DFT results

| formula | space group | theory | result |
|---|---|---|---|
| CsPO3 | P21/c | hybrid DFT (HSE06) | computed least direct gap 7.13 eV |
| La2InGa2 | Cmmm, orthorhombic | a learned potential, Reuss's bound at 300 K, on a structure that the potential relaxed and DFT didn't | Reuss bulk modulus at 300 K by a learned potential 53.6 GPa |
| GaSiO3 | P-31m | DD-r2SCANH with spin-orbit coupling | computed band gap 7.03 eV |
| CaY6S8 | Fm-3m, cubic | DFT (r2SCAN) | net moment 0.00 μB/atom |